Calculated properties

rev-vdW-DF2 run on reaction AlH3(N(CH3)3)* → AlH2(N(CH3)3)* + H* on Al-terminated RuAl(100) precovered with 2.5 acac per nm², 1.61 nm² cell, acac: acetylacetonate finished: Al-H bond length in the transition state (breaking bond) = 3.32 angstrom, magnitude of the imaginary vibrational wavenumber at the saddle point, slab kept rigid = 209 1/cm, q_Bader(ads) at the TS = -0.44 e, ZPE(TS) − ZPE(reactant state) = -0.10 eV